Compound	Space group	Method	low-frequency dielectric constant	expt.
β-K2SO4-type Cs2SeO4	Pnma	DFT (r2SCAN)	7.0	-
Sr2ErRuO6 double perovskite	-	r2SCAN and HSE06	21.7	-
Bi2FeCrO6	R3	r2SCAN+U and HSE06	44.4	-
In6TeO12	R-3	DFT (r2SCAN)	14.7	-
AgAlO2	P63/mmc	DFT (r2SCAN)	10.0	-
NiCoP2O7	C2	r2SCAN+U and HSE06	9.0	-
MnSeO4 (manganese selenate)	Pnma	r2SCAN+U and HSE06	9.3	-
CuAu-type InGaAs2	-	r2SCAN and r2SCAN+rVV10	15.1	-
Sr2ScSbO6	C2/m	DFT (r2SCAN)	19.8	Sr2ScSbO6 (tetragonal): static permittivity 12.5 (at 1 MHz)
α-Sr2Cu(BO3)2	-	r2SCAN and HSE06	7.8	-
monoclinic Cu2SiS3	Cc	DFT (r2SCAN)	9.7	-
CoCrO3	R-3	r2SCAN+U and HSE06	9.7	-
CoAsS (cobalt arsenic sulfide)	P2_13	DFT (r2SCAN)	22.9	-
cubic boron arsenide	F-43m	DFT (r2SCAN)	9.4	-
Ba6Nb2O11	P1	DFT (r2SCAN)	22.4	-
PdAu2F8	P21/c	r2SCAN and HSE06	4.3	-